Calculations on Al on C's site in Ta2C (P-3m1) (rich limits set by the pure elements or spontaneous vacancies, ignoring other compounds) with optB86b-vdW on r²SCAN geometries (remark: not checked against measurements) yield a solution energy (Ta-rich, Al from bulk Al) of 4.43 eV and a solution energy (C-rich, Al from bulk Al) of 6.42 eV.